DFT results

Crystal & Method & 4d orbital population per Ru atom (occupied states) & Centroid of the occupied Ru 4d PDOS (E$_{VBM}$ = 0) [eV] & 2p orbital population per O atom (occupied states) & Centroid of the occupied O 2p PDOS (E$_{VBM}$ = 0) [eV] \\
\hline
pyrochlore Ca$_{2}$Ru$_{2}$O$_{7}$ & DFT-r2SCAN & 5.5 & -4.74 & 5.0 & -3.28 \\